We ran HISS on the (0001) surface of Ti4Ir2Co in R-3m (13.8-Å-thick slab) and found that its net magnetic moment μ is 0.1 μB per atom.
We ran MVS on MnZn12 in Im-3 and found that its net magnetic moment μ is 0.3 μB per atom.